Calculated properties

A molybdenum interstitial defect (Mo_i) in zinc telluride (ZnTe) (space group F-43m) was studied in r2SCAN+rVV10 (remark: this charge state isn't settled), where its nearest-neighbor Mo-Zn distance (charge state +2) equals 2.70 Å.